Calculated properties

Formula & Space group & Functional & Result \\
\hline
Ca$_2$LaNi & #63 & r²SCAN & intraband plasma frequency 2.13 eV; Fermi-surface rms average of v$_F$ 2.36 ×10⁵ m/s; figure of merit ρ$_{0λ}$ 27.5 ×10⁻¹⁶ Ω m²; ħω_p,min 1.98 eV; maximum plasma frequency 2.32 eV; ρλ product along the best axis 23.2 ×10⁻¹⁶ Ω m² \\
Yb$_4$Ru$_7$Sb$_6$ & #229 & r²SCAN & intraband plasma frequency 1.75 eV; Fermi-surface rms average of v$_F$ 1.72 ×10⁵ m/s; figure of merit ρ$_{0λ}$ 32.9 ×10⁻¹⁶ Ω m²; spin polarization P of the electric current 39 % \\
AcReH9 & P63/mmc & r²SCAN & intraband plasma frequency 2.03 eV; Fermi-surface rms average of v$_F$ 3.35 ×10⁵ m/s; figure of merit ρ$_{0λ}$ 40.6 ×10⁻¹⁶ Ω m²; ħω_p,min 0.75 eV; maximum plasma frequency 3.35 eV; ρλ product along the best axis 14.9 ×10⁻¹⁶ Ω m² \\
La$_2$SnSi & #11 & r²SCAN & intraband plasma frequency 2.37 eV; Fermi-surface rms average of v$_F$ 3.32 ×10⁵ m/s; figure of merit ρ$_{0λ}$ 30.7 ×10⁻¹⁶ Ω m²; ħω_p,min 1.37 eV; maximum plasma frequency 3.54 eV; ρλ product along the best axis 14.4 ×10⁻¹⁶ Ω m² \\
Pd$_5$Pt$_5$Cu$_2$ & #12 & r²SCAN & intraband plasma frequency 4.64 eV; Fermi-surface rms average of v$_F$ 3.18 ×10⁵ m/s; figure of merit ρ$_{0λ}$ 8.70 ×10⁻¹⁶ Ω m²; ħω_p,min 3.87 eV; maximum plasma frequency 4.99 eV; ρλ product along the best axis 7.79 ×10⁻¹⁶ Ω m² \\
BaGa3 & P63/mmc & r²SCAN & intraband plasma frequency 4.13 eV; Fermi-surface rms average of v$_F$ 4.99 ×10⁵ m/s; figure of merit ρ$_{0λ}$ 16.3 ×10⁻¹⁶ Ω m²; ħω_p,min 2.42 eV; maximum plasma frequency 6.28 eV; ρλ product along the best axis 8.08 ×10⁻¹⁶ Ω m² \\
Nb2V4Zn3N3 & C2/c & r²SCAN & intraband plasma frequency 2.53 eV; Fermi-surface rms average of v$_F$ 2.45 ×10⁵ m/s; figure of merit ρ$_{0λ}$ 20.1 ×10⁻¹⁶ Ω m²; ħω_p,min 1.86 eV; maximum plasma frequency 2.85 eV; ρλ product along the best axis 15.5 ×10⁻¹⁶ Ω m² \\
LaSn$_2$S$_4$ & #63 & r2SCAN+rVV10 & intraband plasma frequency 2.42 eV; Fermi-surface rms average of v$_F$ 3.58 ×10⁵ m/s; figure of merit ρ$_{0λ}$ 32.4 ×10⁻¹⁶ Ω m²; ħω_p,min 1.78 eV; maximum plasma frequency 3.00 eV; ρλ product along the best axis 23.4 ×10⁻¹⁶ Ω m² \\
AgAu$_2$GeTe$_4$ & #121 & r2SCAN+rVV10 & intraband plasma frequency 3.03 eV; Fermi-surface rms average of v$_F$ 4.48 ×10⁵ m/s; figure of merit ρ$_{0λ}$ 27.0 ×10⁻¹⁶ Ω m²; ħω_p,min 2.92 eV; maximum plasma frequency 3.09 eV; ρλ product along the best axis 25.5 ×10⁻¹⁶ Ω m² \\
MgAuAl & #189 & r²SCAN & intraband plasma frequency 6.23 eV; Fermi-surface rms average of v$_F$ 8.78 ×10⁵ m/s; figure of merit ρ$_{0λ}$ 11.9 ×10⁻¹⁶ Ω m²; ħω_p,min 6.22 eV; maximum plasma frequency 6.23 eV; ρλ product along the best axis 11.5 ×10⁻¹⁶ Ω m² \\
ThPdAl & #189 & r²SCAN & intraband plasma frequency 2.97 eV; Fermi-surface rms average of v$_F$ 3.95 ×10⁵ m/s; figure of merit ρ$_{0λ}$ 24.1 ×10⁻¹⁶ Ω m²; ħω_p,min 2.43 eV; maximum plasma frequency 3.83 eV; ρλ product along the best axis 14.3 ×10⁻¹⁶ Ω m² \\
Ti2V2W3 & R-3m & r²SCAN & intraband plasma frequency 4.55 eV; Fermi-surface rms average of v$_F$ 3.82 ×10⁵ m/s; figure of merit ρ$_{0λ}$ 10.1 ×10⁻¹⁶ Ω m²; ħω_p,min 4.36 eV; maximum plasma frequency 4.64 eV; ρλ product along the best axis 9.74 ×10⁻¹⁶ Ω m² \\
Ca2Ir2Si2B & C2/m & r²SCAN & intraband plasma frequency 3.21 eV; Fermi-surface rms average of v$_F$ 5.75 ×10⁵ m/s; figure of merit ρ$_{0λ}$ 29.4 ×10⁻¹⁶ Ω m²; ħω_p,min 1.98 eV; maximum plasma frequency 3.83 eV; ρλ product along the best axis 22.5 ×10⁻¹⁶ Ω m² \\
Al$_{2}$Au$_{2}$Sm & P4/nmm & r²SCAN & intraband plasma frequency 5.37 eV; Fermi-surface rms average of v$_F$ 7.11 ×10⁵ m/s; figure of merit ρ$_{0λ}$ 12.8 ×10⁻¹⁶ Ω m²; ħω_p,min 4.40 eV; maximum plasma frequency 5.80 eV; ρλ product along the best axis 11.0 ×10⁻¹⁶ Ω m² \\
MnPt$_{12}$Cu$_3$ & #123 & r²SCAN & intraband plasma frequency 5.51 eV; Fermi-surface rms average of v$_F$ 4.58 ×10⁵ m/s; figure of merit ρ$_{0λ}$ 8.38 ×10⁻¹⁶ Ω m²; ħω_p,min 5.33 eV; maximum plasma frequency 5.59 eV; ρλ product along the best axis 8.00 ×10⁻¹⁶ Ω m² \\
Ca4Ag3Sn & Pmm2 & r²SCAN & intraband plasma frequency 3.51 eV; Fermi-surface rms average of v$_F$ 4.98 ×10⁵ m/s; figure of merit ρ$_{0λ}$ 22.0 ×10⁻¹⁶ Ω m²; ħω_p,min 2.57 eV; maximum plasma frequency 4.49 eV; ρλ product along the best axis 14.1 ×10⁻¹⁶ Ω m² \\